First-principles data

We ran LAK on r²SCAN geometries on an O atom (bonded to 2 Ga and 1 Zn; 2.78 Å from the defect) at interstitial H (charge -1; as H on metal; nearest metals Zn at 1.7 Å, Zn at 1.8 Å, Ga at 3.3 Å, In at 3.5 Å and In at 3.6 Å) in low-density a-InGaZnO4 model with ρ = 5.24 g·cm⁻³ (remark: such values missed their lab check; a learned potential made the glass; usually not the lowest form at this charge; includes a lasting rearrangement of the glass) and found that its ¹⁷O NMR quadrupolar coupling parameter C_Q is 4.56 MHz.
When an O atom (bonded to 2 In and 1 Ga; 3.13 Å from the defect) at an O vacancy holding two H (charge +2; as one H on metal and a hydroxyl; the missing O was bonded to 1 In and 3 Zn; nearest metals Zn at 2.0 Å, Zn at 2.0 Å, In at 2.1 Å, Zn at 2.4 Å and Zn at 3.6 Å) in amorphous In-Ga-Zn oxide (In:Ga:Zn = 1:1:2) is calculated with r2SCAN (remark: such values missed their lab check; a learned potential made the glass), the ¹⁷O NMR quadrupolar coupling parameter C_Q is 6.14 MHz and the EFG tensor asymmetry is 0.36.